Calculated properties

* ordered In₀.₂₅Ga₀.₇₅As₀.₅Sb₀.₅ (Pm): SevenNet-0 (machine-learned potential) mean atomic volume 28.3 A^3/atom
* FeCo₃S₈ (R3̄): WC DOS within ~0.4 eV of EF 0.537 states/eV per atom, electron spin polarization in an energy window around EF 33.41 %, largest local spin magnetic moment μ_spin 0.619 μB